ordered HfPtSn0.5Ge0.5 in R3m, No. 160
functional: the study of doping limits (r2SCAN+rVV10, against HSE06's band edges)
p-type doping limit relative to the valence band maximum: -0.76 eV
n-type doping limit below the conduction band minimum: -0.18 eV

tungsten sulfoselenide in P63mc, No. 186
functional: HSE06+D3
net magnetic moment μ: 0.00 μB/atom

LiRh5In6(011) in Pmmn, No. 59
functional: r2SCAN+rVV10
surface formation energy: 1.51 J/m^2

Mn4MoN5 in I4/m, No. 87, point defect V(N)×
functional: r2SCAN
ΔM_tot per vacancy: 0.11 Bohr magnetons

NiMnF8 in P2/c, No. 13
functional: r2SCAN+rVV10
maximum magnetic moment on an individual atom: 2.25 Bohr magnetons
saturation magnetisation μ_0M_s: 0.00 T
ferromagnetic stabilization energy relative to the lowest competing magnetic order: -2 meV per magnetic atom

TlSr2AlO5 in Ima2
functional: HSE06
calculated lowest direct bandgap: 0.95 eV
calculated SOC-corrected band gap: 0.92 eV
volumetric mass density: 6.08 g/cc
decomposition energy ΔEd (compound minus competing phases): 67 meV atom⁻¹

La5NSe4 in C2/m
functional: r2SCAN
volumetric mass density: 6.43 g/cc
decomposition energy ΔEd (compound minus competing phases): 42 meV atom⁻¹
cohesive energy: 5.53 eV/atom
density of states at the Fermi level: 0.45 per eV per atom

Ba3Sc2Cu6Pb2O5 in Pmm2, No. 25
functional: r2SCAN
formation energy per atom: -1.76 eV/atom

potassium wolframate in C2/m, No. 12
functional: r2SCAN
average LO phonon energy: 29 meV

Ni3ZnGa2(10-10) in P6/mmm, No. 191, nonmagnetic calculation
functional: r2SCAN
surface formation energy: 1.62 J/m^2

HgZnBeTe3(132) in Pmn21, No. 31
functional: r2SCAN+rVV10
surface formation energy: 0.38 J/m^2

Ta3Co2Pd2 in I4/mmm, No. 139
functional: r2SCAN
formation energy per atom: -0.27 eV/atom

InAsSe3 in R3m, No. 160
functional: r2SCAN+rVV10
calculated lowest direct bandgap: 1.07 eV

gadolinium titanium niobate in Pna21, No. 33
functional: r2SCAN
maximum magnetic moment on an individual atom: 6.86 Bohr magnetons
saturation magnetisation μ_0M_s: 0.00 T
ferromagnetic stabilization energy relative to the lowest competing magnetic order: -1.3 meV per magnetic atom

Mg3W4Se4S4Cl6 in P1, No. 1
functional: r2SCAN+rVV10
volumetric mass density: 5.36 g/cc
decomposition energy ΔEd (compound minus competing phases): 17 meV atom⁻¹
cohesive energy: 4.69 eV/atom

CoNi4Sb4Te in P3m1, No. 156
functional: r2SCAN
volumetric mass density: 8.47 g/cc
decomposition energy ΔEd (compound minus competing phases): 76 meV atom⁻¹
cohesive energy: 3.74 eV/atom
density of states at the Fermi level: 0.51 per eV per atom